Computed values

Formula; Case; Theory; Remark; Saddle-point energy with respect to the gaseous reactant [eV]
decomposition of surface-bound CH3CH(CH3)OH to surface-bound CH3C(CH3)OH and H on Mo(110) with 10.7 coadsorbed O atoms per nm²; 1.12 nm² cell; rev-vdW-DF2; "this method missed its lab check on clean surfaces' barriers; the layer has a lower arrangement that the search missed; any barrier to entering the layer is left out"; 0.04
CH3OH* → CH2OH* + H* on Ru(0001) with 0.6 p-cymene molecules per nm² preadsorbed; 1.59 nm² cell, cymene: p-cymene; r²SCAN+rVV10//rev-vdW-DF2; "the same calculation in rev-vdW-DF2 missed its lab check on clean surfaces' barriers; any barrier to entering the layer is left out"; -0.17